1. Ti/o-Hf$_{0.5}$Zr$_{0.5}$O$_2$/Ti stack in short circuit ((111)-oriented Pca2_1 film, (0001)-oriented metal), film thickness 6 cation planes, ordered cation arrangement, misfit strain taken up by hcp Ti, sharp interfaces, no domain walls, P measured from cubic fluorite: r²SCAN+rVV10 (remark: this method missed its lab check; the electrode is strained by up to 7.9%; an electrode reconstructed; includes any change in the interface's bonding) change in the electron barrier on polarization switching (pointing away from the electrode minus toward it) -0.14 eV, change in the electron barrier on polarization switching (pointing away from the electrode minus toward it, scaled to a thick film) -0.13 eV, effective screening length -0.018 Å
2. TiN(100) slab, initially bare, with Br surface coverage of 5.6 atoms per square nanometre, reaction HBr(g) → Br(surface) + 1/2 H2(g), simulation cell with a 0.71 nm² cross-section parallel to the surface: rev-vdW-DF2//r²SCAN+rVV10 (remark: not checked against measurements) mean reaction energy (from zero up to this coverage) -1.54 eV
3. HfSiO4 in I41/amd, Ru on Hf's site, in the growth that favours it most, with chemical potentials relative to the elements of -1.39 eV for Ru and -9.45 eV for Hf: r²SCAN with HSE06 band edges (remark: not checked against measurements) formation energy with Fermi level in mid gap 2.42 eV
4. wurtzite AlN carrying Hf on the cation sublattice at 8.33% site occupancy and C on the anion sublattice at 8.33% site occupancy, fully relaxed Al$_{44}$Hf$_4$C$_4$N$_{44}$ supercell, one special quasi-random structure: r²SCAN+rVV10 (remark: this method missed its lab check) optical permittivity perpendicular to c 4.67, optical permittivity along c 5.02
5. gamma-ZrH in P4$_2$/mmc, No. 131, r2SCAN-relaxed structure: HSE06 ballistic conductance per area (across the (001) plane) 0.640 ×10¹⁵ S/m², ballistic conductance per area (across the (100) plane) 0.303 ×10¹⁵ S/m², ballistic conductance per area (across the (110) plane) 0.302 ×10¹⁵ S/m², ballistic conductance per area (across the (101) plane) 0.455 ×10¹⁵ S/m², ballistic conductance per area (across the (111) plane) 0.403 ×10¹⁵ S/m²
6. formation of the Br⁺ fragment ion from gaseous OsBr$_2$⁺ by neutral loss of OsBr: ωB97M-V//ωB97X-D3(BJ) (remark: not checked against measurements; includes a large, rough spin-orbit shift) dissociation energy at 0 K 6.00 eV
7. reaction of the H$_2$PO$_4$⁻ anion with SiF$_3$–OSi(OH)$_3$ (model compound for SiO$_2$) that cleaves the Si–O linkage in water, associative pathway, 3 additional explicit waters, etchant concentration 1 mol/L: PBE0-D3(BJ)/SMD//B3LYP-D4 (remark: this method missed its lab check; in ωB97M-V/SMD it lies below a neighboring minimum, so is no barrier from that side) Gibbs energy of the third transition state relative to the separated reactants (H transfer, 25 °C) -10.3 kJ/mol
8. amorphous InGaZnO4, In atom (bonded to 6 O; 3.94 Å from the defect) at an O vacancy holding one H (charge -1; as H on metal; the missing O was bonded to 1 Ga and 3 Zn; nearest metals Zn at 1.8 Å, Zn at 1.9 Å, Zn at 2.0 Å, Ga at 3.0 Å and In at 3.3 Å): HSE06 on r²SCAN geometries (remark: such values missed their lab check, which had only other elements; a learned potential made the glass; it may ionize in a larger cell; metals trap two of the electrons, and in HSE06 such forms are almost never as stable as charge +1) quadrupole coupling C_Q of ¹¹⁵In 165 MHz
9. cerium-doped tetragonal-phase ZrO$_2$ (P42/nmc), doping level 6.25% of cation sites, film constrained in plane to the (111) net of the polar phase, biaxially strained by -1%, own lowest-energy orientation, alloy modeled by one Zr$_{30}$Ce$_2$O$_{64}$ SQS: HSE06 on r²SCAN+rVV10 geometries (remark: the same calculation in r2SCAN+rVV10 missed its lab check) energy relative to the polar Pca21 film 18.9 meV per formula unit
10. Mo((CH3)3CN)2(CH3NCH2)(N(CH3)2) adsorbed on Mo(110) precovered with 24.0 B per nm², 1.75 nm² of surface per periodic cell: rev-vdW-DF2 (remark: this method missed its lab check on clean surfaces; the search may have missed a lower arrangement of the layer) formation energy (against Mo(s), CH4(g), NH3(g) and H2(g)) 6.94 eV, change in adsorption energy from the clean surface (positive if weaker) 1.30 eV
11. chd adsorbed on Si-terminated Mo5Si3(110), chd: 1,3-cyclohexadiene: optB88-vdW//rev-vdW-DF2 (remark: the same calculation in rev-vdW-DF2 missed its lab check) adsorption energy (negative if bound) -1.77 eV, formation energy (against CH4(g) and H2(g)) 4.73 eV
12. reaction of the HF$_2$⁻ anion with GeH(SiH$_3$)(OH)–SiH$_3$ (model compound for SiGe) that cleaves the Ge–Si linkage in water, 3 more waters included explicitly, 1 mol dm⁻³ etchant, proceeds directly with no adduct: ωB97M-V/C-PCM//B3LYP-D4 (remark: this method missed its lab check; ωB97M-V's barriers for Ge and SiGe are far above those from measured etch rates) Gibbs energy barrier at 25 °C (largest rise from the reactants or any minimum reached first) 142.5 kJ/mol, log10 of the Eyring rate per bond in s⁻¹ (25 °C, 1 mol/L of etchant) -12.2